pristine C54 TiSi<sub>2</sub>(001), C atom (bonded to O and W; C-O 1.15 Å, C-W 2.01 Å; one of 2 alike) of intact adsorbed W(CO)6, adsorbate coverage of 0.64 per nm² by RPBE ΔSCF on r2SCAN+rVV10 geometries (remark: its lab check passed, but had no case like this; the thin slab distorts; the surface is metastable, as it has a lower form; at best metastable, as a reacted form is lower) → core-level C 1s binding energy (from the Fermi level, calibrated to one measured line) 285.71 eV
Mo(110), with half a layer of O in threefold hollows (2×1), C atom (bonded to 3 C and Ru; one of 2 alike) of intact adsorbed tricarbonyl(2,3-dimethylbutadiene)ruthenium, coverage 0.89 per nm² by RPBE ΔSCF on r2SCAN+rVV10 geometries (remark: its lab check passed, but had no case like this; at best metastable, as a reacted form is lower) → core-level C 1s binding energy (from the Fermi level, calibrated to one measured line) 284.68 eV
adsorbate-free Cu (111) facet, C atom (bonded to 2 H, C and Al, and to Cu of the surface) of intact adsorbed AlEt3, adsorbate coverage of 1.14 per nm² by r2SCAN ΔSCF on r2SCAN+rVV10 geometries (remark: its lab check passed, but had no case like this) → core-level C 1s binding energy (from the Fermi level, calibrated to one measured line) 283.61 eV
a-SiO<sub>2</sub> (4.1 OH/nm²), C atom (in a molecule with no bond to the surface; bonded to 3 H and C; one of 4 alike) of intact adsorbed SiH2(NEt2)2, adsorbate coverage of 0.69 per nm² by r2SCAN ΔSCF on r2SCAN+rVV10 geometries (remark: its lab check passed, but had no case like this; one small patch, and a learned potential made the glass; the surface is metastable, as it has a lower form) → core-level C 1s binding energy (from the vacuum level of the adsorbate-free surface, calibrated to one measured line) 290.11 eV
adsorbate-free Ir (111) facet, C atom (in CH3; bonded to 3 H, and to Ir of the surface) of reacted AlHMe2 (split into CH3Al (on Ir), H (on Ir) and CH3 (on Ir)), adsorbate coverage of 0.98 per nm² by RPBE ΔSCF on r2SCAN+rVV10 geometries (remark: its lab check passed, but had no case like this; other products may be lower) → core-level C 1s binding energy (from the Fermi level, calibrated to one measured line) 282.80 eV
bare RuAl(110), C atom (bonded to 3 C and Ru; one of 3 alike) of intact adsorbed (2,4-dimethylpentadienyl)(ethylcyclopentadienyl)ruthenium, coverage 1.00 per nm² by PBEsol ΔSCF on r2SCAN+rVV10 geometries (remark: its lab check passed, but had no case like this; partly dissociated, with a bond stretched by over 18%) → core-level C 1s binding energy (from the Fermi level, calibrated to one measured line) 284.55 eV
gaseous bis(tert-butyl)tellurium (Te(tBu)2), C atom (bonded to 3 H and C; one of 6 alike), isolated molecular species by PBEsol ΔSCF on r2SCAN+rVV10 geometries (remark: its lab check passed, but lacked some of these elements) → core-level C 1s binding energy (from the vacuum level, calibrated to one measured line) 290.34 eV, core-level C 1s binding-energy shift (relative to C bonded to 4 H in gaseous CH4) -0.50 eV
bare, unpassivated (110) NiAl, C atom (bonded to O and 2 C, and to Ni of the surface) of intact adsorbed acetone, adsorbate coverage of 1.08 per nm² by RPBE ΔSCF on r2SCAN+rVV10 geometries (remark: its lab check passed, but had no case like this) → core-level C 1s binding energy (from the Fermi level, calibrated to one measured line) 284.87 eV
hydroxylated monoclinic HfO<sub>2</sub>(-111) surface (2.3 terminal OH/nm², 2.3 bridging OH/nm²), C atom (in C6H16HfN2; bonded to 2 H, N and C; C-N 1.45 Å, C-C 1.52 Å) of the adsorbed product of the step O-H* + O-Hf(NEtMe)3* → (O)2Hf(NEtMe)2* + HNEtMe (earlier: Hf(NEtMe)4 binds at O-H and loses NEtMe as HNEtMe), adsorbate coverage of 0.76 per nm² by PBEsol ΔSCF on r2SCAN+rVV10 geometries (remark: its lab check passed, but had no case like this; the product may have lower forms) → core-level C 1s binding energy (from the vacuum level of the adsorbate-free surface, calibrated to one measured line) 290.71 eV
0.25 ML O(hcp)/Ru(0001)-(2×2), C atom (in C2H6N; bonded to 3 H and N; one of 2 alike) of reacted Sn(NMe2)4 (split into C6H18N3Sn (on Ru) and C2H6N (on Ru)), adsorbate coverage of 0.99 per nm² by PBEsol ΔSCF on r2SCAN+rVV10 geometries (remark: its lab check passed, but had no case like this; other products may be lower) → core-level C 1s binding energy (from the Fermi level, calibrated to one measured line) 284.76 eV
hydroxylated alpha-phase Al<sub>2</sub>O<sub>3</sub> (0001) with 15.3 × 10¹⁴ bridging OH groups per cm², C atom (in C13H17HfO; bonded to 3 H and C; C-C 1.50 Å) of the adsorbed product of the step O-H* + Hf(MeCp)2Me(OMe) → O-Hf(MeCp)2(OMe)* + CH4, adsorbate coverage of 0.73 per nm² by HSE06 ΔSCF on r2SCAN+rVV10 geometries (remark: its lab check passed, but had no case like this; the product may have lower forms) → core-level C 1s binding energy (from the vacuum level of the adsorbate-free surface, calibrated to one measured line) 289.27 eV
adsorbate-free Rh (111) facet, C atom (bonded to 3 H and C) of intact adsorbed EtCOOH, adsorbate coverage of 1.01 per nm² by r2SCAN ΔSCF on r2SCAN+rVV10 geometries (remark: its lab check passed, but had no case like this; the hole is probably overscreened in this small cell; a charge-transfer final state, so the main line may lie higher) → core-level C 1s binding energy (from the Fermi level, calibrated to one measured line) 285.59 eV
Cl-terminated Si(100)-(2×1) (one Cl per dimer atom), C atom (bonded to 2 N, and to Si of the surface) of intact adsorbed 1,3-dimethylimidazol-2-ylidene, adsorbate coverage of 0.85 per nm² by PBEsol ΔSCF on r2SCAN+rVV10 geometries (remark: a bond of the surface opens; less sure, as electrons probably drifted into a level that the hole pulls down) → core-level C 1s binding energy (from the vacuum level of the adsorbate-free surface, calibrated to one measured line) 292.08 eV
hydroxylated (-111) surface of monoclinic ZrO<sub>2</sub> with 4.5 bridging OH groups per nm², C atom (in C4H12NSi; bonded to 3 H and C; one of 2 alike) of the adsorbed product of the step O-H* + SiH2(NEt2)2 → O-SiH2(NEt2)* + HNEt2, adsorbate coverage of 0.75 per nm² by HSE06 ΔSCF on r2SCAN+rVV10 geometries (remark: its lab check passed, but had no case like this; the product may have lower forms) → core-level C 1s binding energy (from the vacuum level of the adsorbate-free surface, calibrated to one measured line) 289.64 eV
a-InGaZnO<sub>4</sub> (6.9 OH/nm²), C atom (in C3H9Si; bonded to 3 H and Si; one of 3 alike) of the adsorbed product of the step O-H* + SiMe3(NMe2) → O-SiMe3* + HNMe2, adsorbate coverage of 0.86 per nm² by PBEsol ΔSCF on r2SCAN+rVV10 geometries (remark: its lab check passed, but had no case like this; one small patch, and a learned potential made the glass; the surface is metastable, as it has a lower form; the product may have lower forms) → core-level C 1s binding energy (from the vacuum level of the adsorbate-free surface, calibrated to one measured line) 288.79 eV
adsorbate-free W (110) facet, C atom (in C8H13Pt; bonded to H and 2 C, and to 2 W of the surface; one of 2 alike) of reacted Pt(MeCp)Me3 (split into C8H13Pt (on W) and CH3 (on W)), adsorbate coverage of 0.88 per nm² by RPBE ΔSCF on r2SCAN+rVV10 geometries (remark: its lab check passed, but had no case like this; other products may be lower) → core-level C 1s binding energy (from the Fermi level, calibrated to one measured line) 284.35 eV